Simulation summary

## MnMoNbW (No. 44)
DFT (LDA) results
mean density of states in a window of roughly ±0.4 eV centred on EF: 0.630 states/eV per atom

## D022 tantalum trialuminide
rSCAN results
mean density of states in a window of roughly ±0.4 eV centred on EF: 0.161 states/eV per atom

## AlGa₃Pd₄ (No. 229)
MS-PBEl results
mean density of states in a window of roughly ±0.4 eV centred on EF: 0.340 states/eV per atom

## MnRuSn4 (I422)
mBEEF results
mean density of states in a window of roughly ±0.4 eV centred on EF: 0.480 states/eV per atom
DOS spin polarization near EF: -20.16 %
highest spin magnetic moment among all atomic sites: 3.478 Bohr magnetons